Computed values

Compound & System & Functional & Remark & d(Mo_ads–Al_surf), shortest [angstrom] & d(Cl_ads–Al_surf), shortest [angstrom] & Maximum Mo–Cl bond distance in the adsorbate [angstrom] \\
\hline
MoCl5 adsorbed on Al-precovered Mo(110) with 14.3 Al atoms per nm² & 1.12 nm² cell & rev-vdW-DF2 & it may split as it lands & 2.56 & 2.27 & 2.71 \\